O_N substitutional at an N dangling-bond site with two Al and one Ga neighbour, near a Si3N4/polar-face Al0.25Ga0.75N interface, interface 2 (Si3N4 on N-polar Al0.25Ga0.75N(000-1)), 1.0 Å into the Al0.25Ga0.75N; HSE (remark: one site in one model; shallow levels aren't counted); equilibrium defect charge state across the full band gap of Al0.25Ga0.75N: 0.00 e